Computed values

clean (001)-oriented C54 TiSi2 surface, surface Ti atom (bonded to 8 Si, and to Cl of the adsorbate; level with the adsorbate-free surface's top heavy atom) beside intact adsorbed HCl, at a coverage of 0.64/nm²; PBEsol ΔSCF on r²SCAN+rVV10 geometries (remark: its lab check passed, but had no case like this; the thin slab distorts; the surface is metastable, as it has a lower form; at best metastable, as a reacted form is lower); core-level Ti 2p3/2 binding-energy shift (relative to the substrate's own line): 0.49 eV